- zero-bias MIM junction of FE Hf0.5Zr0.5O2(001) (Pca2_1) with Mo(110) on both sides, 8 cation planes thick, ordered alloy, bcc Mo strained to fit the film, abrupt single-domain model, polarization counted from cubic fluorite, with 1/6 O removed for each outermost cation at its top interface, polarized toward the top interface: TASK on r2SCAN+rVV10 geometries (remark: not checked against measurements) Φ_n(top interface) − Φ_n(stoichiometric top interface) 0.14 eV
- amorphous In-Zn-O with In:Zn = 5:1, In atom (bonded to 6 O at 2.07 to 2.29 Å), quenched sample no. 6, free of defects: HSE06 on r2SCAN geometries (remark: such values missed their lab check, which had only other elements; a learned potential made the glass; the sign means little, as η is near 1) C_Q (e²qQ/h) of ¹¹⁵In -263 MHz
- an extra Ag atom in amorphous HfSiO4, Fermi level at mid-gap: PBEsol on r2SCAN geometries (remark: not checked against measurements; a learned potential made the glass) minimum-energy charge state q 1 e
- M-phase (P21/c) ZrO2 (001) film with 6 layers of metal ions and vacuum on both sides, 2×1 cell, bare, 1 Zn_Zr + 1 V_O per 54 Å² cell, dopants in the second cation layer: PBEsol on r2SCAN+rVV10 geometries (remark: not checked against measurements) Zn solution energy with wurtzite ZnO as source and monoclinic ZrO2 as sink 0.976 eV per Zn, change in the vacuum level difference across the slab relative to the undoped slab (surface closer to the dopants minus surface farther away) -0.10 eV
- amorphous InGaZnO_x (In/Ga/Zn molar ratio 3/1/2), Ga atom (bonded to 4 O; 3.43 Å from the defect) at interstitial H (charge +1; as a hydroxyl; nearest metals Zn at 2.3 Å, Zn at 2.5 Å, Zn at 2.8 Å, Ga at 3.1 Å and Zn at 3.1 Å): LAK on r2SCAN geometries (remark: such values missed their lab check; a learned potential made the glass) ⁷¹Ga quadrupolar coupling constant C_Q 13.2 MHz
- luzonite Ga3AlAs4 in P-43m, interstitial Ta, an ordered alloy: HSE06 hybrid DFT (remark: a lower state may be missing; spin-orbit coupling matters here, and is left out; less sure for a partly filled d or f shell; this method missed its lab check) (+/2+) level relative to the valence band maximum 0.91 eV, (+/2+) level's depth below the conduction band minimum 0.76 eV, (0/+) level relative to the valence band maximum 1.32 eV, (0/+) level's depth below the conduction band minimum 0.35 eV
- Re in P6_3/mmc, hexagonal, Y impurity: RPBE on r2SCAN geometries (remark: the same calculation in r2SCAN missed its lab check on differences between solutes; may not be converged with the cell's size; this route is in doubt) equilibrium activation energy for diffusion by the vacancy mechanism, relative to its most stable site 3.83 eV
- decomposition of Rh(CH2CHCH2)(CH2CHCH)* to Rh(CH2CHCH2)* + CH2CHCH* on I-covered Al/Rh-terminated RhAl(110) at 3.0 I/nm², periodic surface cell of 1.01 square nanometres: r2SCAN+rVV10//rev-vdW-DF2 (remark: this method puts whole depositions too far uphill) reaction energy with each species adsorbed separately 0.13 eV
- free-standing ZrO2 slab (parent phase: polar orthorhombic Pca21, orientation: (010), cation layers: 2), polar c axis, coverage of 2 H2O per 27 Å² on each face: PBEsol on r2SCAN+rVV10 geometries (remark: not checked against measurements) energy above the monoclinic bulk (space group P21/c), with H2O referenced to the free molecule at 0 K -85.7 meV per cation
- gas-phase ion-pair formation e⁻ + RhCp(NH3) → RhCp⁻ + NH3⁺ + e⁻: CCSD(T)//ωB97X-D3(BJ) (remark: not checked against measurements) minimum energy thermochemically required for the reaction at 0 K 10.54 eV
- Si, defect pair of a Ge substitutional and a Te substitutional, q = +1, S = 1/2, approximately C_3v symmetry: r2SCAN on HSE06 geometries (remark: probably depends on the cell's size; sensitive to the k-mesh) total net spin on germanium atoms 0.09 electrons, total net spin on silicon atoms 0.90 electrons, total net spin on tellurium atoms 0.01 electrons
- amorphous In-Ga-O with In:Ga = 3:1, O atom (bonded to 3 In at 2.06 to 2.17 Å), quenched sample no. 8, free of defects: r2SCAN meta-GGA (remark: such values missed their lab check; a learned potential made the glass) C_Q(¹⁷O) -3.27 MHz, asymmetry parameter η of the electric field gradient tensor 0.56
- amorphous SiBCN with 8 at.% H (Si28B24N54C8H10 model), reaction B-N + CH3OH → B-OCH3 + H-N of one molecule with one B-N bond, minimum encountered when sampling such bonds: rev-vdW-DF2 on r2SCAN+rVV10 geometries (remark: the same calculation in r2SCAN+rVV10 missed its lab check on reaction energies; the glass is a bond-switching model; this glass's gap and easiest reactions may be those of defects; the attacked bond doesn't fully break) energy of reaction from the separated gas molecule and glass, negative when energetically favored -2.42 eV
- clean θ-TaN(0001) slab terminated in Ta, ordered monolayer of the phosphonic acid C6H7O3P (R-PO(OH)2 → RPO3H* + ½ H2, R = phenyl), 4.48 molecules per square nanometre, with 2 in the computational cell: rev-vdW-DF2 (remark: this kind of calculation missed its lab check; a packing with broken molecules is lower, so the layer may not last) coating thickness t (highest atom of the surface before coating to highest atom of the monolayer, H ignored) 7.3 Å
- Ni2 Si1 in Pnma, orthorhombic, Ta dopant on a Ni site, lowest-energy inequivalent site, rich limits bounded by the elemental phases or spontaneous vacancy formation, competing compounds not considered: PBEsol on r2SCAN geometries (remark: not checked against measurements) solution energy of Ta under Ni-rich conditions, relative to bulk Ta 1.29 eV, solution energy of Ta under Si-rich conditions, relative to bulk Ta 0.35 eV
- amorphous In-Zn-O with In:Zn = 1:2, O atom (bonded to 2 In and 2 Zn at 1.92 to 2.21 Å), quenched sample no. 7, free of defects: HSE06 on r2SCAN geometries (remark: such values missed their lab check; a learned potential made the glass) C_Q(¹⁷O) -1.31 MHz
- (111)-oriented bixbyite Y2O3 fluorinated to 3.1 bridging F per nm² and then covered with 4.1 adsorbed HF per nm², removal of one surface atom as H2O(g), in-plane supercell area: 1.94 nm2: rev-vdW-DF2//r2SCAN+rVV10 (remark: not checked against measurements; a rebuilt layer, which a real surface needn't reach; an upper bound) ΔE_rem (minimum over sites found, any ligands supplied by the surface) 1.33 eV
- Si0.5Ge0.5(100)-(2×1), with one Cl on each dimer atom, one impact of a neutral 50 eV Ar atom, incident at 55° from the normal, on a line that passes 1.64 Å from Cl 2.0 Å above the top and 1.44 Å from Cl 1.9 Å above the top, slab at 0 K: RPBE on r2SCAN geometries (remark: not checked against measurements; a longer run might end differently; one trajectory, not a mean) energy of the relaxed post-impact slab and all outgoing species at rest, relative to the initial slab plus the isolated projectile 2.41 eV
- M-phase (P21/c) Hf0.5Zr0.5O2 (001) film with 6 layers of metal ions and vacuum on both sides, Hf/Zr planar ordering, 2×1 surface supercell, bare, 1 Ba_Hf and 1 V_O per 53 Å² cell, dopants in the outermost cation layer at the face that was at the lower vacuum level before doping: one-shot HSE06 on r2SCAN+rVV10 orbitals and geometries (remark: not checked against measurements; includes a lasting rearrangement of the host; the k-mesh can miss a band edge) ionisation energy at the face with the higher vacuum level before doping 8.71 eV, surface ionization energy, face with the lower undoped-film vacuum level 6.45 eV, E_A at the face with the higher vacuum level prior to doping 4.04 eV, EA on the side with the lower vacuum level before dopant incorporation 1.79 eV, theoretical energy gap (counting any surface states) 4.7 eV
- amorphous Ga-Zn-O with Ga:Zn = 1:1, O atom (of a hydroxyl; neighbours Ga at 1.88 Å (which has 4 O), Ga at 1.90 Å (4 O); H at 1.003 Å; 1.0 Å from the defect) at interstitial H (charge +1; as a hydroxyl; nearest metals Ga at 2.4 Å, Ga at 2.5 Å, Zn at 2.8 Å, Zn at 2.8 Å and Ga at 3.0 Å): HSE06 ΔSCF on r2SCAN geometries (remark: a learned potential made the glass; without the cell's charged background, about 0.2 eV higher per unit of positive charge) core-electron binding energy shift ΔCEBE of O 1s from the O mean in the defect-free film 2.26 eV
- CH3 on Al/Ni-terminated NiAl(110) at a CH3 precoverage of 7.5 per nm², periodic surface cell of 0.94 square nanometres: rev-vdW-DF2 (remark: the layer rearranges into a lower form than its reference) net Bader charge of the adsorbate -0.55 e, adsorption-induced work function change -0.16 eV, highest harmonic vibrational frequency of the adsorbate 2911 cm^-1
- fivefold site of GaF3(01-12), reaction Ga(PEt3)* + 3 F* → Ga vacancy + GaF3(PEt3)(g) at a top Ga atom (originally bonded to 5 F), in-plane supercell area: 2.01 nm2: HSE06-D3(BJ)//r2SCAN+rVV10 (remark: not checked against measurements; a state may be metastable) E_des(etch product) 4.74 eV
- an extra Zr atom in amorphous HfO2, mean over cells' lowest sites: r2SCAN meta-GGA (remark: not checked against measurements; a learned potential made the glass; charge or spin leaves the guest in some cells) (3+/4+) level relative to the valence band maximum 3.20 eV, (0/+) level relative to the valence band maximum 3.87 eV
- splitting of the Ge-Ge bond by HF under aqueous conditions in the GeH2(GeH3)-GeH3 cluster representing germanium, adduct-free direct pathway, 1 M etchant, 4 added explicit waters: PBE0-D3(BJ)/SMD//B3LYP-D4 (remark: this method missed its lab check) ΔG of the reactant complex vs. separated reactants (25 °C) 26.2 kJ/mol, free energy of the product complex with respect to the isolated reactants at 25 °C 51.5 kJ/mol
- substitutional Ru at the Ta site 1.2 Å below the Si-terminated TaSi2(10-12) surface: rev-vdW-DF2 nearest-neighbor Ru–Ta distance 3.01 Å
- bare Mo(110), band of the rock of CH3 bonded to C (mixed with the C-C stretch of CH3 bonded to C; the 3rd highest in wavenumber of 3 such; 2 modes per cell) at the reacting site after the step AlMe2(OiPr) → AlMe(OiPr)* + Me*, 1.1 nm² cell: DFT (PBEsol) (remark: such values missed their lab check in r2SCAN+rVV10; the product may have lower forms) intensity-weighted mean harmonic frequency 875 cm^-1
- hydroxylated monoclinic HfO2(-111) surface (2.3 terminal OH/nm², 2.3 bridging OH/nm²), N atom (bonded to 2 C and Sn, and to Hf of the surface; one of 2 alike) of intact adsorbed Sn(NMe2)4, surface coverage 0.76 nm⁻²: PBEsol ΔSCF on r2SCAN+rVV10 geometries (remark: not checked against measurements; at best metastable, as a reacted form is lower) N 1s core-electron binding energy shift (ΔCEBE) relative to N attached to 2 C and one Sn in gaseous Sn(N(CH3)2)4 -0.21 eV
- amorphous In-Ga-O with In:Ga = 2:1, O atom (bonded to 3 In; 3.65 Å from the defect) at an O vacancy (charge +2; the missing O was bonded to 2 In and 1 Ga; nearest metals Ga at 2.0 Å, In at 2.0 Å, In at 2.5 Å, In at 3.4 Å and In at 3.4 Å): r2SCAN meta-GGA (remark: not checked against measurements; a learned potential made the glass; without the cell's charged background, about 0.2 eV higher per unit of positive charge; with the core hole its sign may differ) initial-state O 1s core-level binding energy shift relative to the O average in the defect-free film -0.41 eV, change in the atom's initial-state O 1s binding energy on introducing the defect -0.04 eV
- wurtzite AlN in P63mc, interstitial Co, charge -1, no free-carrier scattering, 1e20 defects/cm³: r2SCAN + T-matrix and Boltzmann transport (remark: this method missed its lab check on dopants that give free carriers; the defect's scattering is probably a little low) average rate of phonon scattering by defects at 2 THz 1.0 ns⁻¹, average rate of phonon scattering by defects at 3 THz 9.0 ns⁻¹, average rate of phonon scattering by defects at 4 THz 100 ns⁻¹, average rate of phonon scattering by defects at 6 THz 100 ns⁻¹, average rate of phonon scattering by defects at 8 THz 150 ns⁻¹, average rate of phonon scattering by defects at 12 THz 150 ns⁻¹
- amorphous In-Ga-O with In:Ga = 1:2, O atom (neighbours Ga at 1.88 Å (which has 4 O), Ga at 2.01 Å (5 O), In at 2.16 Å (5 O), In at 2.45 Å (5 O); 1.63 Å from the defect) at an O vacancy (charge +2; the missing O was bonded to 2 In and 1 Ga; nearest metals In at 2.1 Å, Ga at 2.2 Å, In at 2.5 Å, In at 2.9 Å and In at 3.1 Å): r2SCAN meta-GGA (remark: not checked against measurements; a learned potential made the glass; includes a lasting rearrangement of the glass; without the cell's charged background, about 0.2 eV higher per unit of positive charge; with the core hole its sign may differ) initial-state O 1s core-level binding energy shift relative to the O average in the defect-free film 0.80 eV, change in the atom's initial-state O 1s binding energy on introducing the defect 0.76 eV
- bilayer of HfSSe (Se-Hf-S from the bottom) on GaSe sliding from AbbA BaC to AbbA CbA stacking, stacking sequence read from the bottom up, capital letters denote anions, lattice-matched by strain: rev-vdW-DF2 (remark: not checked against measurements) a 3.728 Å, change in the potential step ΔV = V(vacuum above) − V(vacuum below) -47.0 mV, switchable out-of-plane polarization P_2D (half the absolute change in dipole per area) 0.208 pC/m
- bare Ru(0001), band of the umbrella of CH3 bonded to Al (one mode per cell) at the reacting site after the step AlMe2(OiPr) → AlMe(OiPr)* + Me*, 1.0 nm² cell: DFT (PBEsol) (remark: not checked against measurements; the product may have lower forms) absolute IR intensity A per cell (E-field perpendicular to the surface) 6.0 km/mol